{"compound": "L11 PtCu", "system": "Ge_Pt, substituted fraction x = 1/16", "method": "PBEsol", "DOS within ~0.4 eV of EF [states/eV per atom]": 0.519}
{"compound": "(11-20)-oriented hexagonal ZrCuSn surface", "space_group": "No. 187", "system": "6.6-Å-thick slab", "method": "vdW-DF2", "workfunction [eV]": 4.0}